DFT results

barium lanthanum oxide Ba<sub>3</sub>La<sub>4</sub>O<sub>9</sub> (Cc) by r2SCAN => calculated density 6.52 g/cm^3, formation energy with respect to competing phases 38 meV atom⁻¹, cohesion energy 6.27 eV atom⁻¹
MgAg<sub>2</sub>GeSe<sub>4</sub>(1 0 0) surface (I-4), slab: large by the study of adsorption in HSE06+D4 (starting from r²SCAN+rVV10's structures) (remark: at this coverage) => E<sub>ads</sub>(H) from HSE06+D4 0.69 eV
FeNdO<sub>3</sub> perovskite by r²SCAN+U+rVV10 (remark: 4f moments left out) => maximum atomic magnetic moment μ<sub>max</sub> 3.92 μB, saturation magnetization 0.00 T, energy change from FM to the most stable non-FM ordering -234 meV per magnetic atom [measured: ordered moment = 4.6 μB (orthorhombic perovskite, for Fe, neutron diffraction), saturation magnetisation = 0.00616 T (orthoferrite, weak net moment of canted antiferromagnet)]
Ca<sub>2</sub>SeCl<sub>2</sub> (P-3m1) by r²SCAN+rVV10 => incompressibility 27 GPa
pyrochlore Ru<sub>2</sub>Lu<sub>2</sub>O<sub>7</sub>, u: 6.0, double counting: following, kelvin: 600 by PBEsol+DMFT at 600 K with U = 6 eV => share of the density of states projected onto magnetic ions at the poorer gap edge in dynamical mean-field theory (0 if there is no gap or a wide band sets it) 0.00 %
gallium aluminum molybdenum oxide Ga<sub>15</sub>AlMo<sub>8</sub>O<sub>48</sub> (Fmm2) by r²SCANh => calculated E<sub>g</sub> (with SOC) 1.86 eV, calculated density 5.92 g/cm^3, formation energy with respect to competing phases 81 meV atom⁻¹
MgSr<sub>15</sub>Ge<sub>16</sub>O<sub>48</sub> (I4mm), no spin by r²SCANh => calculated density 6.25 g/cm^3
C49 TiSi2 (Cmcm), interstitial Se by r2SCAN => change in cell volume induced by one extra selenium atom 27.2 Å³, difference in total cell magnetic moment (with minus without one interstitial Se atom) 0.00 μB